RPBE on rescaled r2SCAN geometries gives one H atom captured by the B monovacancy in hexagonal niobium diboride (NbB₂) in P6/mmm, #191 (remark: not checked against measurements; the real crystal is probably full of vacancies, unlike this ideal one) a log10 of the vacancy concentration per host atom required to trap 50% of the H at 100 °C of -21.2, a log10 of the vacancy concentration per host atom required to trap 50% of the H at 400 °C of -12.1 and a log10 of the vacancy concentration per host atom required to trap 50% of the H at 800 °C of -7.9.